First-principles data

[PBEsol] NiSiSn2Sr (space group I4mm, No. 107): ΔEf = -0.47 eV/atom
[PBEsol] AuNb (space group Cmme, No. 67): ΔEf = -0.14 eV/atom
[RPA@r2SCAN] Ag2CuPd3 (space group P-3m1, No. 164): ΔEf = -0.04 eV/atom
[PBEsol] IrMoNiW (space group Fmmm, No. 69): ΔEf = -0.14 eV/atom
[BLYP] Ag3Au2Zn (space group P4/mmm, No. 123): ΔEf = -0.05 eV/atom
[r2SCAN] CoCu2Se4Si (space group I-42m, No. 121) (remark: doubtful: it includes the strain energy of another functional's geometry): ΔEf = -0.35 eV/atom
[r2SCAN] CuRbSeTe2 (space group C2/c, No. 15): ΔEf = -0.45 eV/atom
[SevenNet-0+D3(BJ) (machine-learned potential)] lithium hafnate (space group Cmmm, No. 65): ΔEf = -2.93 eV/atom; vs observed: Li2HfO3 (monoclinic, C2/c): formation enthalpy = -1774 kJ/mol (298 K)
[r2SCAN] Rh2CuAl (space group P4/mmm): ΔEf = -0.56 eV/atom
[PET-MAD-S 1.6 (machine-learned potential)] kesterite Ag2S4SiZn: ΔEf = -0.64 eV/atom
[HSE06] HgMg2Zr2 (space group I4/mmm, No. 139): ΔEf = -0.07 eV/atom
[r2SCAN] CdSnTe2 (space group R-3m): ΔEf = -0.34 eV/atom
[LDA] Au2BaTe2 (space group I4/mmm, No. 139): ΔEf = -0.61 eV/atom
[SG4] AuCa2Zn3 (space group R-3m, No. 166): ΔEf = -0.38 eV/atom
[PBEsol] CaRu2Si2Y (space group P4mm, No. 99): ΔEf = -0.75 eV/atom
[LDA] Na2SnBr4 (space group Cmmm): ΔEf = -1.47 eV/atom